| compound | symmetry | system | theory | remark | ΔE_sub [eV] |
|---|---|---|---|---|---|
| Pb3Sn2S5 | C2/m | S-site Se (site 1 of 3), 1/15 substitution | PBEsol | doubtful: the k-mesh, or the interpolation on it, may be too coarse | 0.03 |
| WMoGe2Si2 | Cmmm | Ge-site Ga, 1/12 substitution | SevenNet-0 (machine-learned potential) | - | -0.12 |
| RhTe2 | Pa-3 | I substituting for Te, 1 in 16 | AM05 | doubtful: it includes the strain energy of another functional's geometry | 0.78 |
| Mg3ZnO4 | Cmmm | Ga substituting for Zn, 1 in 4 | PET-OMat-S (machine-learned potential) | - | 1.49 |
| Ge3Si2 | Cm | Ge-site Sn (site 6 of 6), 1/18 substitution | PBE | doubtful: it includes the strain energy of another functional's geometry | 0.41 |
| face-centered cubic indium | - | substitutional Hg dopant, 1/27 substitution | LDA | - | -0.02 |
| SiGe5N8 | Cc | N-site O (site 6 of 8), 1/16 substitution | PBE+D3(BJ) | doubtful: it includes the strain energy of another functional's geometry | -0.22 |
| SnPbTe2 | R-3m | Te-site Bi, 1/14 substitution | LDA | doubtful: it includes the strain energy of another functional's geometry | 1.05 |
| zinc-blende silicon carbide | - | C-site As, 1/27 substitution | PET-OMat-S (machine-learned potential) | - | 2.94 |
| Ge5Si9 | R3m | Ge-site Sb (site 4 of 5), 1/15 substitution | LDA | doubtful: it includes the strain energy of another functional's geometry | 1.08 |
| Sn2CGe | Cm | Sn-site Ga (next to 1 C), 1/18 substitution | r²SCAN | - | -0.68 |
| YTaO4 (yttrium tantalate) | P21 | O-site N (next to 3 O, 2 Ta and 2 Y), 1/16 substitution | PBEsol | - | 5.07 |